Calculated properties

formula, system, theory, remark, result
"C2H6/monolayer MoS2, freestanding", associative (non-dissociative) adsorption at 0.72 nm⁻², RPBE-D3//r2SCAN+rVV10, not checked against measurements, adsorbate binding energy Eb (more negative = stronger binding) -0.24 eV
Mg + Pd system (two neutral atoms in free space), "zero of energy at infinitely separated atoms, lowest electronic state obtained", scalar-relativistic Hartree-Fock, not checked against measurements, E_int at R = 0.5 Å 1065.6 eV; E_int at R = 0.6 Å 605.4 eV; E_int at R = 0.7 Å 364.4 eV; E_int at R = 0.8 Å 228.9 eV; E_int at R = 0.9 Å 147.2 eV; E_int at R = 1 Å 94.83 eV